{"compound": "a-In–Ga–Zn–O with cation ratio In:Ga:Zn = 3:1:1", "system": "O atom (bonded to 3 In and 1 Ga; to 2 In and 1 Ga without the defect; 2.28 Å from the defect) at interstitial H (charge -1; as H on metal; nearest metals In at 1.8 Å, Ga at 1.9 Å, In at 2.8 Å, In at 3.0 Å and In at 3.2 Å)", "method": "LAK on r2SCAN geometries", "remark": "such values missed their lab check; a learned potential made the glass; usually not the lowest form at this charge", "electric quadrupole coupling constant C_Q of the O-17 nucleus [MHz]": 3.78}
{"compound": "a-InGaZnO4 cooled at a rate of 270 × 10¹² K/s", "system": "O atom (bonded to 1 In, 1 Ga and 1 Zn at 1.80 to 2.22 Å), non-defective cell, melt-quench realization 8", "method": "r2SCAN with semicore states", "remark": "such values missed their lab check; a learned potential made the glass", "electric quadrupole coupling constant C_Q of the O-17 nucleus [MHz]": 5.30}
{"compound": "amorphous In-Ga oxide (In:Ga = 3:1)", "system": "O atom (bonded to 3 In and 1 Ga; 2.40 Å from the defect) at interstitial H (charge +1; as a hydroxyl; nearest metals Ga at 2.4 Å, In at 2.5 Å, Ga at 2.5 Å, In at 2.6 Å and In at 3.3 Å)", "method": "LAK on r2SCAN geometries", "remark": "such values missed their lab check; a learned potential made the glass", "electric quadrupole coupling constant C_Q of the O-17 nucleus [MHz]": -0.89}
{"compound": "a-In–Ga–Zn–O with cation ratio In:Ga:Zn = 1:1:4", "system": "O atom (bonded to 2 Ga and 1 Zn at 1.84 to 2.02 Å), non-defective cell, melt-quench realization 4", "method": "DFT (r2SCAN)", "remark": "such values missed their lab check; a learned potential made the glass", "electric quadrupole coupling constant C_Q of the O-17 nucleus [MHz]": 3.72, "quadrupolar asymmetry": 0.29}
{"compound": "amorphous Ga2O3", "system": "O atom (bonded to 3 Ga; 3.38 Å from the defect) at an O vacancy holding two H (charge +2; as one H on metal and a hydroxyl; the missing O was bonded to 3 Ga; nearest metals Ga at 1.8 Å, Ga at 1.9 Å, Ga at 2.4 Å, Ga at 3.1 Å and Ga at 3.5 Å)", "method": "HSE06 on r2SCAN geometries", "remark": "such values missed their lab check; a learned potential made the glass", "electric quadrupole coupling constant C_Q of the O-17 nucleus [MHz]": 6.33}
{"compound": "a-In–Ga–Zn–O with cation ratio In:Ga:Zn = 10:1:1", "system": "O atom (bonded to 3 In; 3.34 Å from the defect) at an O vacancy holding one H (charge +1; as H on metal; the missing O was bonded to 4 In; nearest metals In at 2.0 Å, In at 2.3 Å, In at 2.6 Å, In at 2.7 Å and Ga at 3.4 Å)", "method": "DFT (r2SCAN)", "remark": "such values missed their lab check; a learned potential made the glass", "electric quadrupole coupling constant C_Q of the O-17 nucleus [MHz]": 4.78, "quadrupolar asymmetry": 0.60}
{"compound": "amorphous Ga-Zn-O with Ga:Zn = 2:1", "system": "O atom (bonded to 2 Ga and 1 Zn at 1.80 to 2.02 Å), non-defective cell, melt-quench realization 2", "method": "HSE06 on r2SCAN geometries", "remark": "such values missed their lab check; a learned potential made the glass", "electric quadrupole coupling constant C_Q of the O-17 nucleus [MHz]": -5.05}
{"compound": "a-In–Ga–Zn–O with cation ratio In:Ga:Zn = 2:1:2", "system": "O atom (bonded to 1 In and 3 Zn; 3.77 Å from the defect) at interstitial H (charge +1; as a hydroxyl; nearest metals Zn at 2.4 Å, Zn at 2.5 Å, In at 2.8 Å, Ga at 3.0 Å and In at 3.1 Å)", "method": "DFT (r2SCAN)", "remark": "such values missed their lab check; a learned potential made the glass", "electric quadrupole coupling constant C_Q of the O-17 nucleus [MHz]": 2.10, "quadrupolar asymmetry": 0.79}
{"compound": "amorphous In-Ga oxide (In:Ga = 1:5)", "system": "O atom (bonded to 3 Ga; 3.35 Å from the defect) at an O vacancy holding one H (charge +1; as H on metal; the missing O was bonded to 3 Ga; nearest metals Ga at 1.8 Å, Ga at 2.2 Å, Ga at 2.3 Å, Ga at 2.8 Å and Ga at 3.4 Å)", "method": "HSE06 on r2SCAN geometries", "remark": "such values missed their lab check; a learned potential made the glass", "electric quadrupole coupling constant C_Q of the O-17 nucleus [MHz]": 6.14}
{"compound": "amorphous In-Ga-Zn oxide (In:Ga:Zn = 3:1:2)", "system": "O atom (bonded to 1 Ga and 2 Zn; 2.82 Å from the defect) at an O vacancy holding two H (charge 0; as two H on metals; the missing O was bonded to 2 In, 1 Ga and 1 Zn; nearest metals In at 2.1 Å, In at 2.1 Å, Ga at 2.3 Å, Zn at 2.8 Å and Ga at 3.3 Å)", "method": "DFT (r2SCAN)", "remark": "such values missed their lab check; a learned potential made the glass; includes a lasting rearrangement of the glass", "electric quadrupole coupling constant C_Q of the O-17 nucleus [MHz]": -3.10, "quadrupolar asymmetry": 0.47}
{"compound": "amorphous In-Ga-Zn oxide (In:Ga:Zn = 2:2:1)", "system": "O atom (bonded to 4 In at 2.14 to 2.38 Å), defect-free, quenched sample 4", "method": "r2SCAN with semicore states", "remark": "such values missed their lab check; a learned potential made the glass", "electric quadrupole coupling constant C_Q of the O-17 nucleus [MHz]": 1.58}
{"compound": "amorphous In-Zn-O with In:Zn = 1:1", "system": "O atom (bonded to 4 In; 3.49 Å from the defect) at interstitial H (charge +1; as a hydroxyl; nearest metals Zn at 2.3 Å, Zn at 2.5 Å, In at 2.7 Å, Zn at 2.7 Å and In at 2.9 Å)", "method": "HSE06 on r2SCAN geometries", "remark": "such values missed their lab check; a learned potential made the glass; includes a lasting rearrangement of the glass", "electric quadrupole coupling constant C_Q of the O-17 nucleus [MHz]": -0.85}
{"compound": "amorphous In-Ga-Zn oxide (In:Ga:Zn = 2:1:1)", "system": "O atom (bonded to 2 In and 1 Ga at 1.83 to 2.18 Å), defect-free, quenched sample 4", "method": "HSE06 on r2SCAN geometries", "remark": "such values missed their lab check; a learned potential made the glass", "electric quadrupole coupling constant C_Q of the O-17 nucleus [MHz]": 4.19}
{"compound": "amorphous In-Ga-Zn oxide (In:Ga:Zn = 1:3:6)", "system": "O atom (bonded to 2 In, 1 Ga and 1 Zn at 1.91 to 2.28 Å), defect-free, quenched sample 1", "method": "LAK on r2SCAN geometries", "remark": "such values missed their lab check; a learned potential made the glass; the sign means little, as η is near 1", "electric quadrupole coupling constant C_Q of the O-17 nucleus [MHz]": -2.55}
{"compound": "amorphous Ga-Zn-O with Ga:Zn = 5:1", "system": "O atom (neighbours Ga at 1.85 Å (which has 4 O), Ga at 1.86 Å (4 O), Ga at 1.92 Å (4 O); 2.78 Å from the defect) at an O vacancy holding one H (charge +1; as H on metal; the missing O was bonded to 2 Ga and 2 Zn; nearest metals Ga at 1.9 Å, Zn at 2.0 Å, Zn at 2.3 Å, Ga at 2.4 Å and Ga at 3.2 Å)", "method": "LAK on r2SCAN geometries", "remark": "such values missed their lab check; a learned potential made the glass", "electric quadrupole coupling constant C_Q of the O-17 nucleus [MHz]": 5.57, "quadrupolar asymmetry": 0.55}
{"compound": "amorphous In-Zn oxide (In:Zn = 1:3)", "system": "O atom (bonded to 2 In and 2 Zn; 3.20 Å from the defect) at an O vacancy (charge 0; the missing O was bonded to 2 In and 2 Zn; nearest metals Zn at 1.5 Å, In at 1.9 Å, In at 2.4 Å, Zn at 2.6 Å and Zn at 3.0 Å)", "method": "LAK on r2SCAN geometries", "remark": "such values missed their lab check; a learned potential made the glass; it may ionize in a larger cell; includes a lasting rearrangement of the glass; the sign means little, as η is near 1", "electric quadrupole coupling constant C_Q of the O-17 nucleus [MHz]": -2.77}
{"compound": "amorphous Ga-Zn-O with Ga:Zn = 1:5", "system": "O atom (bonded to 4 Zn at 2.00 to 2.07 Å), non-defective cell, melt-quench realization 1", "method": "r2SCAN with semicore states", "remark": "such values missed their lab check; a learned potential made the glass", "electric quadrupole coupling constant C_Q of the O-17 nucleus [MHz]": -3.86}
{"compound": "a-In–Ga–Zn–O with cation ratio In:Ga:Zn = 1:3:2", "system": "O atom (bonded to 1 In, 1 Ga and 3 Zn at 2.01 to 2.31 Å), non-defective cell, melt-quench realization 3", "method": "r2SCAN with semicore states", "remark": "such values missed their lab check; a learned potential made the glass", "electric quadrupole coupling constant C_Q of the O-17 nucleus [MHz]": 1.68}
{"compound": "a-In–Ga–Zn–O with cation ratio In:Ga:Zn = 1:2:1", "system": "O atom (bonded to 2 Ga and 1 Zn; to 2 Ga and 2 Zn without the defect; 3.55 Å from the defect) at an O vacancy holding one H (charge -1; as H on metal; the missing O was bonded to 1 In, 2 Ga and 1 Zn; nearest metals Ga at 1.6 Å, In at 1.8 Å, Ga at 2.1 Å, Zn at 2.6 Å and Zn at 3.6 Å)", "method": "LAK on r2SCAN geometries", "remark": "such values missed their lab check; a learned potential made the glass; metals trap two of the electrons, and in HSE06 such forms are almost never as stable as charge +1", "electric quadrupole coupling constant C_Q of the O-17 nucleus [MHz]": 3.41}
{"compound": "a-In–Ga–Zn–O with cation ratio In:Ga:Zn = 4:1:1", "system": "O atom (bonded to 3 In and 1 Zn; 2.35 Å from the defect) at interstitial H (charge +1; as a hydroxyl; nearest metals In at 2.4 Å, In at 2.6 Å, In at 2.7 Å, Zn at 2.7 Å and In at 3.1 Å)", "method": "DFT (r2SCAN)", "remark": "such values missed their lab check; a learned potential made the glass", "electric quadrupole coupling constant C_Q of the O-17 nucleus [MHz]": 2.52, "quadrupolar asymmetry": 0.54}
{"compound": "a-In–Ga–Zn–O with cation ratio In:Ga:Zn = 1:4:1", "system": "O atom (bonded to 3 Ga; 2.61 Å from the defect) at interstitial H (charge -1; as H on metal; nearest metals Ga at 1.6 Å, Ga at 1.7 Å, Ga at 2.9 Å, Ga at 3.1 Å and Ga at 3.2 Å)", "method": "LAK on r2SCAN geometries", "remark": "such values missed their lab check; a learned potential made the glass; usually not the lowest form at this charge", "electric quadrupole coupling constant C_Q of the O-17 nucleus [MHz]": 4.70}
{"compound": "In2O3 (amorphous)", "system": "O atom (bonded to 3 In at 2.11 to 2.14 Å), non-defective cell, melt-quench realization 2", "method": "LAK on r2SCAN geometries", "remark": "such values missed their lab check; a learned potential made the glass", "electric quadrupole coupling constant C_Q of the O-17 nucleus [MHz]": 4.64}
{"compound": "amorphous Ga-Zn-O with Ga:Zn = 1:1", "system": "O atom (bonded to 2 Ga and 1 Zn; 2.13 Å from the defect) at an O vacancy holding two H (charge +2; as one H on metal and a hydroxyl; the missing O was bonded to 2 Ga and 2 Zn; nearest metals Ga at 1.8 Å, Zn at 2.6 Å, Zn at 2.9 Å, Ga at 3.0 Å and Zn at 3.1 Å)", "method": "DFT (r2SCAN)", "remark": "such values missed their lab check; a learned potential made the glass", "electric quadrupole coupling constant C_Q of the O-17 nucleus [MHz]": 4.08, "quadrupolar asymmetry": 0.27}
{"compound": "a-In–Ga–Zn–O with cation ratio In:Ga:Zn = 1:1:2", "system": "O atom (bonded to 1 In and 2 Zn at 1.83 to 2.04 Å), non-defective cell, melt-quench realization 6", "method": "DFT (r2SCAN)", "remark": "such values missed their lab check; a learned potential made the glass", "electric quadrupole coupling constant C_Q of the O-17 nucleus [MHz]": 4.94, "quadrupolar asymmetry": 0.51}